Calculated properties

Formula; System; Functional; Core-level Rh 3d5/2 binding energy (from the Fermi level, calibrated to one measured line) [eV]; Core-level Rh 3d5/2 binding-energy shift (relative to the substrate's own line) [eV]; Initial-state part of the Rh 3d5/2 shift (relative to the substrate's own line) [eV]; Final-state (screening) part of the Rh 3d5/2 shift (relative to the substrate's own line) [eV]
bare Rh(111); "surface Rh atom (bonded to 9 Rh, and to C of the adsorbate; 0.1 Å above the adsorbate-free surface's top heavy atom; one of 2 alike) beside intact adsorbed C2H2, coverage 1.01 per nm²"; r2SCAN ΔSCF on r2SCAN+rVV10 geometries; 307.13; -0.09; -0.29; 0.20